DFT results

We ran PBE+U on CaMnZnF6 (space group P-31c) and found that its a is 5.450 angstrom and its c lattice constant is 9.840 angstrom. We ran PBEsol on Ba4P2FCl (space group C2/m) and found that its a is 14.36 angstrom, its b-axis length is 4.541 angstrom, its c lattice constant is 7.886 angstrom, its crystallographic density Dx is 4.373 g/cm3, its mean nearest-neighbour distance is 3.137 angstrom and its β (conventional cell) is 100.5 degrees. When BaGdSi4 (space group Immm) is calculated with PBEsol, the a is 3.910 angstrom, the b-axis length is 7.407 angstrom, the c lattice constant is 9.013 angstrom, the crystallographic density Dx is 5.178 g/cm3, the mean nearest-neighbour distance is 2.645 angstrom and the d_min(Gd–first shell) is 3.101 angstrom. When Sr2EuCu8Pb3 (space group Pnnm) is calculated with PBE+U, the a is 9.833 angstrom, the b-axis length is 13.85 angstrom and the c lattice constant is 4.394 angstrom.